DFT results

Crystal & Space group & System & observed & Theory & Result \\
\hline
MgGa3 & I4/mmm & - & - & DFT-r2SCAN & density 5.43 g/cm³; energy above competing phases 87 meV/atom; cohesive energy 2.59 eV/atom; states at Fermi level 0.33 per eV per atom \\
orthorhombic Ti$_{2}$BC & Cmcm, No. 63 & - & - & DFT-r2SCAN & density 4.68 g/cm³; energy above competing phases 34 meV/atom; cohesive energy 6.74 eV/atom; states at Fermi level 0.36 per eV per atom \\
cubic CdCu$_{4}$Nb & F$\bar{4}$3m, No. 216 & - & - & DFT-r2SCAN & density 9.24 g/cm³; cohesive energy 3.74 eV/atom; states at Fermi level 0.743 per eV per atom \\
CuFeS2 & I-42d & - & density = 4.2 g/cm³ (tetragonal, 298 K) & r2SCAN+rVV10 & density 4.29 g/cm³; cohesive energy 4.33 eV/atom \\
monoclinic TiKF$_{5}$ & C2/m, No. 12 & - & - & DFT-r2SCAN & density 2.90 g/cm³; cohesive energy 4.97 eV/atom \\
tetragonal NiTa$_{4}$H$_{5}$ & I$\bar{4}$m2, No. 119 & - & - & DFT-r2SCAN & density 13.70 g/cm³; energy above competing phases 84 meV/atom; cohesive energy 4.94 eV/atom; states at Fermi level 0.43 per eV per atom \\
monoclinic NbBiO$_{4}$ & C2/c, No. 15 & - & NbBiO4 (phase not stated): density = 7.297 g/cm³ (from XRD lattice parameters) & DFT-r2SCAN & density 7.69 g/cm³; energy above competing phases 18 meV/atom; cohesive energy 5.63 eV/atom \\
tetragonal Be$_{2}$IrRuLa & I4mm, No. 107 & - & - & DFT-r2SCAN & density 9.35 g/cm³; cohesive energy 5.32 eV/atom; states at Fermi level 0.273 per eV per atom \\
AlAsO3 & P-31m & - & - & r2SCAN+D4 & density 3.22 g/cm³; energy above competing phases 22 meV/atom \\
trigonal InPd$_{2}$Se$_{3}$ & P$\bar{3}$m1, No. 164 & - & - & r2SCAN+rVV10 & density 7.55 g/cm³; energy above competing phases 38 meV/atom; cohesive energy 3.73 eV/atom; states at Fermi level 0.39 per eV per atom \\
tetragonal TiGePo & P4/nmm, No. 129 & - & - & DFT-r2SCAN & density 7.82 g/cm³; cohesive energy 4.05 eV/atom; states at Fermi level 0.32 per eV per atom \\
LiYAl6 & Fm-3m & - & - & DFT-r2SCAN & density 2.98 g/cm³; energy above competing phases 66 meV/atom; cohesive energy 3.62 eV/atom; states at Fermi level 0.30 per eV per atom \\
H3BO3 & P-1 & - & H3BO3 (sassolite, P-1): density = 1.5 g/cm³ (calculated from unit cell) & r2SCAN+D4 & density 1.66 g/cm³ \\
hexagonal RuMnAs & P6$_{3}$/mmc, No. 194 & - & - & DFT-r2SCAN & density 8.94 g/cm³; cohesive energy 4.30 eV/atom; states at Fermi level 0.595 per eV per atom \\
Mg2ZnBN3 & Pmmm & - & - & r2SCAN+rVV10 & density 3.16 g/cm³; cohesive energy 4.39 eV/atom \\
orthorhombic Ir$_{4}$Ba$_{3}$ & Immm, No. 71 & - & - & DFT-r2SCAN & density 9.80 g/cm³; cohesive energy 5.18 eV/atom; states at Fermi level 0.58 per eV per atom \\
CuI-IV & - & - & CuI (cubic, F-43m): density = 5.67 g/cm³ (298 K) & r2SCAN+D4 & density 5.97 g/cm³; energy above competing phases 19 meV/atom \\
tetragonal Ca$_{5}$Ge$_{3}$ & I4/mcm, No. 140 & - & density = 3.16 g/cm³ (Cr5B3 type, single crystal, X-ray density) & DFT-r2SCAN & density 3.17 g/cm³; energy above competing phases 1 meV/atom; cohesive energy 3.49 eV/atom; states at Fermi level 0.21 per eV per atom \\
monoclinic Mo$_{3}$KO$_{9}$ & C2/m, No. 12 & - & - & r2SCAN+U & density 5.06 g/cm³; energy above competing phases 153 meV/atom \\
AgPb2Hg2O6 & C2/m & - & - & DFT-r2SCAN & density 8.30 g/cm³; cohesive energy 3.02 eV/atom; states at Fermi level 0.119 per eV per atom \\
orthorhombic RuScB$_{4}$ & Cmmm, No. 65 & - & - & DFT-r2SCAN & density 5.56 g/cm³; cohesive energy 6.51 eV/atom; states at Fermi level 0.198 per eV per atom \\
trigonal Nb$_{3}$TiNa$_{5}$O$_{12}$ & P3, No. 143 & - & - & DFT-r2SCAN & density 4.15 g/cm³; energy above competing phases 53 meV/atom; cohesive energy 5.69 eV/atom \\
monoclinic V$_{2}$CaO$_{6}$ & C2/m, No. 12 & - & - & DFT-r2SCAN & density 3.10 g/cm³; energy above competing phases -12 meV/atom; cohesive energy 5.98 eV/atom \\
KSrNi4As4 & Cmmm & - & - & r2SCAN+rVV10 & density 5.94 g/cm³; energy above competing phases 17 meV/atom; cohesive energy 4.05 eV/atom; states at Fermi level 0.60 per eV per atom \\
cubic IrBaP & P2$_{1}$3, No. 198 & - & - & r2SCAN+rVV10 & density 8.82 g/cm³; energy above competing phases -145 meV/atom; cohesive energy 5.54 eV/atom; states at Fermi level 0.28 per eV per atom \\
rhombohedral Cu$_{3}$Rb$_{3}$Sb$_{2}$ & R$\bar{3}$m, No. 166 & spin polarisation off & - & DFT-HSE06 & density 4.44 g/cm³ \\
tetragonal TlCd$_{4}$P$_{3}$ & P4/mmm, No. 123 & - & - & DFT-r2SCAN & density 6.34 g/cm³; energy above competing phases 94 meV/atom; cohesive energy 2.11 eV/atom \\
orthorhombic ScCsTe$_{3}$ & Cmcm, No. 63 & - & - & DFT-r2SCAN & density 4.80 g/cm³; energy above competing phases 61 meV/atom; cohesive energy 3.45 eV/atom \\
tetragonal In$_{5}$LiNa & P4/mmm, No. 123 & - & - & DFT-r2SCAN & density 5.90 g/cm³; energy above competing phases 73 meV/atom; cohesive energy 2.25 eV/atom; states at Fermi level 0.37 per eV per atom \\
Tl-1212 (Cu$_{2}$CaBa$_{2}$TlO$_{7}$) & - & - & - & r2SCAN+rVV10 & density 6.96 g/cm³; energy above competing phases 21 meV/atom; cohesive energy 4.75 eV/atom; states at Fermi level 0.19 per eV per atom \\
rhombohedral PbGeS$_{2}$ & R$\bar{3}$m, No. 166 & - & - & DFT-r2SCAN & density 6.19 g/cm³; energy above competing phases 147 meV/atom; cohesive energy 3.52 eV/atom \\
cubic Hg$_{3}$Sb$_{2}$Se$_{6}$ & I$\bar{4}$3m, No. 217 & - & - & r2SCAN+rVV10 & density 6.26 g/cm³; energy above competing phases 27 meV/atom; cohesive energy 2.43 eV/atom \\